Formula, Space group, Case, Theory, Work function [eV]
perovskite NdNiO₃(0 0 1), "Pnma, orthorhombic", -, r²SCAN, 5.73
strontium indium germanide (Sr₂InGe), "P2₁/m, monoclinic", (2 0 -1) facet, r²SCAN, 2.67